compound	space group	method	result
SrPdZnSb2	P4/nmm, no. 129	r2SCAN	electronic density of states N(E_F) with SO coupling 0.20 per eV per atom
CsGaF4	P4/mmm, no. 123	r2SCAN shifted to the HSE06 gap	refractive index n (λ → ∞) 1.49; high-frequency dielectric constant 2.23; 589 nm refractive index 1.50; birefringence Δn at long wavelengths 0.001; birefringence Δn at 589 nm 0.001; constringence 93